Calculations on Al₃In₂PdY₃ [P6̄2m] with PET-OMat-S (machine-learned potential) yield an elastic constant C44 of 66.38 GPa, a polycrystalline Poisson's ratio ν (Hill average) of 0.226, a polycrystalline P-wave velocity of 4.964 km s⁻¹, a speed of sound (shear waves, polycrystal) of 2.954 km s⁻¹ and a Debye temperature (elastic) of 346.6 K.
Calculations on Pt2NiCu5 [R3m] with EAM (force field) yield an elastic constant C44 of 40.24 GPa, a polycrystalline Poisson's ratio ν (Hill average) of 0.364, a polycrystalline P-wave velocity of 3.989 km s⁻¹, a speed of sound (shear waves, polycrystal) of 1.846 km s⁻¹ and a Debye temperature (elastic) of 268.6 K.
With PBEsol, we obtain for PbMnTeO₆ [P312] (remark: not the ground state) an elastic constant C44 of 42.97 GPa, a largest on-site spin moment of 2.471 Bohr magnetons, a polycrystalline Poisson's ratio ν (Hill average) of 0.302, a polycrystalline P-wave velocity of 5.107 km s⁻¹, a speed of sound (shear waves, polycrystal) of 2.718 km s⁻¹ and a Debye temperature (elastic) of 379.8 K.
With PBEsol, we obtain for RhNaF₆ [Fm3̄m] an elastic constant C44 of 2.62 GPa, a largest on-site spin moment of 1.029 Bohr magnetons, a polycrystalline Poisson's ratio ν (Hill average) of 0.343, a polycrystalline P-wave velocity of 3.285 km s⁻¹, a speed of sound (shear waves, polycrystal) of 1.605 km s⁻¹ and a Debye temperature (elastic) of 204.8 K.
Calculations on PtV₂ [Fmmm] with MEAM (force field) yield an elastic constant C44 of 68.79 GPa, a polycrystalline Poisson's ratio ν (Hill average) of 0.307, a polycrystalline P-wave velocity of 5.170 km s⁻¹, a speed of sound (shear waves, polycrystal) of 2.728 km s⁻¹ and a Debye temperature (elastic) of 375.1 K.
With PET-OMat-S (machine-learned potential), we obtain for ordered CdSe₀.₁₂₅Te₀.₈₇₅ [R3m] an elastic constant C44 of 11.43 GPa and a polycrystalline Poisson's ratio ν (Hill average) of 0.336.
With PBEsol, we obtain for OsRuSrO₆ [P312] (remark: doubtful) an elastic constant C44 of 38.37 GPa, a largest on-site spin moment of 0.753 Bohr magnetons, a polycrystalline Poisson's ratio ν (Hill average) of 0.329, a polycrystalline P-wave velocity of 4.857 km s⁻¹, a speed of sound (shear waves, polycrystal) of 2.453 km s⁻¹ and a Debye temperature (elastic) of 342.7 K.
Calculations on AlCuFeTi [F4̄3m] with PBEsol yield an elastic constant C44 of 102.9 GPa, a polycrystalline Poisson's ratio ν (Hill average) of 0.327, a polycrystalline P-wave velocity of 6.436 km s⁻¹, a speed of sound (shear waves, polycrystal) of 3.264 km s⁻¹ and a Debye temperature (elastic) of 468.7 K.
Calculations on GaFe₈ [I4/mmm] with MACE-MPA-0 (machine-learned potential) yield an elastic constant C44 of 121.4 GPa, a polycrystalline Poisson's ratio ν (Hill average) of 0.297, a polycrystalline P-wave velocity of 5.999 km s⁻¹, a speed of sound (shear waves, polycrystal) of 3.223 km s⁻¹ and a Debye temperature (elastic) of 467.1 K.
With PBEsol, we obtain for alpha-MnS [Fm3̄m] an elastic constant C44 of 35.08 GPa, a largest on-site spin moment of 3.774 Bohr magnetons, a polycrystalline Poisson's ratio ν (Hill average) of 0.221, a polycrystalline P-wave velocity of 5.295 km s⁻¹, a speed of sound (shear waves, polycrystal) of 3.168 km s⁻¹ and a Debye temperature (elastic) of 422.8 K. Experimentally, MnS (Fm-3m) has a C44 of 52 GPa (NaCl structure), an ordered moment of 5 μB (α, for Mn, 4.2 K) and a Debye temperature of 419 K (NaCl type, from elastic constants).
With EAM (force field), we obtain for Ni₃PdCo₃ [I4mm] an elastic constant C44 of 99.68 GPa, a polycrystalline Poisson's ratio ν (Hill average) of 0.333, a polycrystalline P-wave velocity of 5.225 km s⁻¹, a speed of sound (shear waves, polycrystal) of 2.615 km s⁻¹ and a Debye temperature (elastic) of 385.2 K.
With PET-OMat-S (machine-learned potential), we obtain for ZrY₂P₃ [I4/mmm] an elastic constant C44 of 44.62 GPa, a polycrystalline Poisson's ratio ν (Hill average) of 0.237, a polycrystalline P-wave velocity of 6.166 km s⁻¹, a speed of sound (shear waves, polycrystal) of 3.621 km s⁻¹ and a Debye temperature (elastic) of 432.3 K.